Simulation summary

- In14Co7Zr9 in Fm-3m, No. 225: r2SCAN+rVV10 surface energy of the most stable facet and termination 0.99 J/m^2